* amorphous In-Ga oxide (In:Ga = 1:2), Ga atom (bonded to 4 O; to 5 O without the defect; 2.22 Å from the defect) at an O vacancy (charge +2; the missing O was bonded to 2 In and 1 Ga; nearest metals Ga at 2.2 Å, In at 2.5 Å, Ga at 2.5 Å, In at 2.9 Å and In at 3.5 Å): HSE06 on r2SCAN geometries (remark: such values missed their lab check; a learned potential made the glass) quadrupole coupling C_Q of ⁷¹Ga 21.0 MHz
* MgZnO2(Pmc21):Ce_Zn 6.25%, 1.3×10²¹ cm⁻³, ordered alloy, periodic array of neutral dopants, at the undoped r2SCAN lattice, no spin-orbit coupling: HSE06 on r2SCAN geometries (remark: not checked against measurements) theoretical band gap of the undoped host 3.844 eV
* magnesium aluminate spinel, Ta incorporated on the Mg sublattice: DD-RSH-CAM emission width at 300 K (hole capture at charge +2) 0.90 eV
* Sc3OsC4 [Immm]: GGA-PBEsol (remark: not checked against measurements; the lattice has imaginary phonons at 295 K in one or more functionals) Fermi surface area summed over both spins 18.2 Å⁻², mean Fermi velocity 4.35 ×10⁵ m/s, density of states at the Fermi level 0.321 states/(eV atom)
* amorphous In-Zn-O with In:Zn = 1:1, H atom (neighbours Zn at 1.66 Å (which has 3 O), In at 1.92 Å (5 O); nearest O at 2.33 and 2.38 Å) at an O vacancy with one H 4.1 Å away (charge -1; as H on metal; the missing O was bonded to 2 In and 2 Zn; the metals nearest to the vacant site are Zn at 1.6 Å, In at 1.8 Å, In at 2.5 Å, In at 3.1 Å and Zn at 3.3 Å): LAK on r2SCAN geometries (remark: such values missed their lab check, which had only other elements; a learned potential made the glass; metals trap two of the electrons, and in HSE06 such forms are almost never as stable as charge +1) quadrupole coupling C_Q of ²H 0.072 MHz, field-gradient asymmetry η 0.26
* hydroxylated hexagonal La2O3(0001) with a surface OH concentration of 10.0 × 10¹⁴ cm⁻², surface O atom (bonded to 2 La, and to Si of the adsorbate; 0.1 Å above the adsorbate-free surface's top heavy atom) beside reacted SiHCl3 (split into Cl2HSi (on O) and Cl (on La)), coverage 0.83 per nm²: HSE06 ΔSCF on r2SCAN+rVV10 geometries (remark: its lab check passed, but had no case like this; one of several forms of this termination; the surface is metastable, as it has a lower form; the substrate's O line converged slowly; other products may be lower; a little less sure, as it converged slowly) core-level O 1s binding-energy shift (relative to the substrate's own line) 2.46 eV
* amorphous phase of InGaZnO4 (3 K/ps quench), Ga atom (bonded to 4 O; 2.32 Å from the defect) at an O vacancy holding two H (charge 0; as two H on metals; the missing O was bonded to 2 In and 2 Zn; nearest metals In at 2.0 Å, Zn at 2.0 Å, Zn at 2.2 Å, In at 2.7 Å and Ga at 3.3 Å): r²SCAN (remark: such values missed their lab check; a learned potential made the glass) quadrupole coupling C_Q of ⁷¹Ga -13.8 MHz, field-gradient asymmetry η 0.46
* zinc-blende SiGe [F-43m], Cr on Si's site, an ordered alloy, charge 0, spin 1, about Td symmetry, nucleus: Cr with 4 Ge at 2.48 Å, part of the defect and with the most spin: HSE (remark: transition-metal guests' couplings missed their lab check; may be spin-contaminated; the orbital term is left out, and may be large) principal ⁵³Cr hyperfine value (smallest in size) 13.3 MHz, principal ⁵³Cr hyperfine value (middle in size) 13.3 MHz, principal ⁵³Cr hyperfine value (largest in size) 13.3 MHz, core-polarization part of the isotropic ⁵³Cr hyperfine coupling 98.5 MHz
* the aqueous equilibrium [WO2(HPO4)(OH)(H2O)2]⁻ + H3PO4 ⇌ [WO2(H2PO4)2(OH)(H2O)]⁻ + H2O, ligand, in any protonation state: phosphate: r2SCAN-D4/SMD//B3LYP-D4 with 12 explicit outer waters (remark: not checked against measurements, and ωB97M-V/SMD's mean absolute error on binding constants is 2.5 log units) log10 of the equilibrium constant at 25 °C -3.1
* thermal TiSi2 ALD on Si-terminated C49-TiSi2(021) (a < c < b) using Ti(CH3)Cl3/SiH3N(CH3)2 cycles, doses: 10 Pa for 2 s then 100 Pa for 10 s, with 5 s purges: a mean-field microkinetic model on r2SCAN+rVV10//rev-vdW-DF2 (worse than guessing on published processes) (remark: this model missed its lab check; the model has no sink for the precursor's carbon, so any that stays limits growth; no growth of TiSi2, with solid C favoured; that may be false, as this functional puts deposition too far uphill) net Si growth per cycle (200 °C) 0.00 atoms/nm², net Ti growth per cycle (200 °C) 0.00 atoms/nm², net Si growth per cycle (300 °C) 0.00 atoms/nm², net Ti growth per cycle (300 °C) 0.00 atoms/nm², net Si growth per cycle (400 °C) 0.00 atoms/nm², net Ti growth per cycle (400 °C) 0.00 atoms/nm²
* Si-O cleavage by H2F3⁻(aq) in a borosilicate glass model (cluster: Si(OH)3-OB(OH)3⁻), 3 further explicit waters, etchant at 1 mol/L, associative path: ωB97M-V/SMD//B3LYP-D4 (remark: this method missed its lab check; the change with temperature is unreliable; continuum solvation is poor at so high a charge) Gibbs energy barrier at 80 °C (largest rise from the reactants or any minimum reached first) 51.4 kJ/mol, log10 of the Eyring rate per bond in s⁻¹ (80 °C, 1 mol/L of etchant) 5.3
* ZnTe (zinc telluride) [#216], O incorporated on the Te sublattice, neutral, O relaxed off the site, 1e20 defects/cm³, 300 K, relaxation-time approximation: PBEsol (partly with r2SCAN force constants) + T-matrix and Boltzmann transport (remark: the same calculation in r2SCAN missed its lab check) phonon frequency (below which 50% of the heat is carried) 0.86 THz, phonon mean free path (below which 50% of the heat is carried) 130 nm
* AlMo3 [#223], Be diffusion via vacancies, starting from Be on Mo's site and a vacancy of Mo, whose lowest pair has Be moved to Al's site: r²SCAN (remark: not checked against measurements; an upper bound; activation energies built on it missed their lab check) migration barrier (in all three dimensions) 2.77 eV, top of the highest hop in which the guest moves (above the lowest guest-vacancy pair) 2.14 eV
* SnO2 glass, one N2 molecule, at one cell's lowest site, centred 2.63 Å from the nearest atom of the undisturbed glass, closest contact N to O 2.61 Å, at rest: r2SCAN+rVV10 (remark: a learned potential made the glass; for the intact gas, which may also react with the glass) harmonic wavenumber of the guest with the glass held still (highest mode) 2480 cm-1, harmonic wavenumber of the guest with the glass held still (2nd highest mode) 210 cm-1, harmonic wavenumber of the guest with the glass held still (3rd highest mode) 210 cm-1, harmonic wavenumber of the guest with the glass held still (4th highest mode) 130 cm-1, harmonic wavenumber of the guest with the glass held still (5th highest mode) 130 cm-1, harmonic wavenumber of the guest with the glass held still (6th highest mode) 70 cm-1
* Ta-terminated (0001) face of θ-TaN, ordered monolayer of the thiol C4H10S (R-SH → RS* + ½ H2, R = butyl), 4.48 molecules per nm², 1 per cell: optB88-vdW on rev-vdW-DF2 geometries (remark: not checked against measurements; the uncoated surface has a lower, rebuilt form) reaction energy per molecule (from the uncoated surface and the gas, negative if favourable) -3.26 eV
* non-crystalline SiO2 carrying 4.1 fluorine atoms per nm² of surface, C atom (bonded to 2 H, O and C; one of 3 alike) of intact adsorbed (3-aminopropyl)triethoxysilane, coverage 0.69 per nm²: r2SCAN ΔSCF on r2SCAN+rVV10 geometries (remark: not checked against measurements; one small patch, and a learned potential made the glass; the surface is metastable, as it has a lower form) core-level C 1s binding-energy shift (relative to C bonded to 2 H, O and C in gaseous APTES) 0.61 eV, initial-state part of the C 1s shift (relative to C bonded to 2 H, O and C in gaseous APTES) 1.17 eV, final-state (screening) part of the C 1s shift (relative to C bonded to 2 H, O and C in gaseous APTES) -0.56 eV